Computed values

DFT-PBEsol run on TiSi₂C₃ (space group #156), (112̄0) slab, 9.4 Å film finished: electron affinity = 3.99 eV
DFT-PBEsol run on BaRu₂Ge₂ (barium ruthenium germanide) (space group #70), (100) slab, 6.3 Å film finished: workfunction = 3.80 eV